- monoclinic Au2HfPd2 [C2/m]: r²SCAN plasma frequency 4.16 eV, rms Fermi velocity 5.08 ×10⁵ m/s, resistivity times mean free path 15.3 ×10⁻¹⁶ Ω m², lowest plasma frequency 3.58 eV, highest plasma frequency 4.64 eV, resistivity times mean free path along best axis 11.5 ×10⁻¹⁶ Ω m²
- orthorhombic CrPd2 [Pnma]: r²SCAN plasma frequency 2.95 eV, rms Fermi velocity 2.19 ×10⁵ m/s, resistivity times mean free path 14.3 ×10⁻¹⁶ Ω m², lowest plasma frequency 2.53 eV, highest plasma frequency 3.18 eV, resistivity times mean free path along best axis 12.7 ×10⁻¹⁶ Ω m²